First-principles data

formula	case	functional	remark	result
a free-standing (-111) film of 6 cation layers cut from monoclinic (P21/c) HfO2	bare, doped with 1 Ca for Hf and 1 O vacancy per 44 Å² cell, dopants in the middle layers	r²SCAN+rVV10	not checked against measurements	mean change on doping in the bond vectors of cation layer 1 (counted from the surface, mean of both faces) 0.06 Å; mean change on doping in the bond vectors of cation layer 2 (counted from the surface, mean of both faces) 0.09 Å; mean change on doping in the bond vectors of cation layer 3 (counted from the surface, mean of both faces) 0.27 Å
t-HfO2 (101) slab in vacuum (P42/nmc, 6 cation layers)	indexed on a 3.6 × 3.6 × 5.2 Å cell, 1×2 cell, bare, 2 La for Hf and 1 O vacancy per 89 Å² cell, dopants in the outermost cation layer	r²SCAN+rVV10	not checked against measurements; the doped film is only metastable	mean change on doping in the bond vectors of cation layer 1 (counted from the face near the dopants) 0.49 Å; mean change on doping in the bond vectors of cation layer 2 (counted from the face near the dopants) 0.30 Å; mean change on doping in the bond vectors of cation layer 3 (counted from the face near the dopants) 0.19 Å; mean change on doping in the bond vectors of cation layer 4 (counted from the face near the dopants) 0.15 Å; mean change on doping in the bond vectors of cation layer 5 (counted from the face near the dopants) 0.15 Å; mean change on doping in the bond vectors of cation layer 6 (counted from the face near the dopants) 0.15 Å
a free-standing (110) film of 6 cation layers cut from rutile (P42/mnm) TiO2	2×1 cell, bare, doped with 2 In for Ti and 1 O vacancy per 38 Å² cell, dopants in the outermost cation layer	r²SCAN+rVV10	not checked against measurements	mean change on doping in the bond vectors of cation layer 1 (counted from the face near the dopants) 0.97 Å; mean change on doping in the bond vectors of cation layer 2 (counted from the face near the dopants) 0.11 Å; mean change on doping in the bond vectors of cation layer 3 (counted from the face near the dopants) 0.03 Å; mean change on doping in the bond vectors of cation layer 4 (counted from the face near the dopants) 0.01 Å; mean change on doping in the bond vectors of cation layer 5 (counted from the face near the dopants) 0.01 Å; mean change on doping in the bond vectors of cation layer 6 (counted from the face near the dopants) 0.00 Å
free-standing rutile (P42/mnm) TiO2(110) slab with 6 cation layers	p(2×1), clean surfaces, 1 Ge on Ti sites per 38 Å², dopants in the top cation layer	r²SCAN+rVV10	not checked against measurements	mean change on doping in the bond vectors of cation layer 1 (counted from the face near the dopants) 0.04 Å; mean change on doping in the bond vectors of cation layer 2 (counted from the face near the dopants) 0.02 Å; mean change on doping in the bond vectors of cation layer 3 (counted from the face near the dopants) 0.01 Å; mean change on doping in the bond vectors of cation layer 4 (counted from the face near the dopants) 0.00 Å; mean change on doping in the bond vectors of cation layer 5 (counted from the face near the dopants) 0.00 Å; mean change on doping in the bond vectors of cation layer 6 (counted from the face near the dopants) 0.00 Å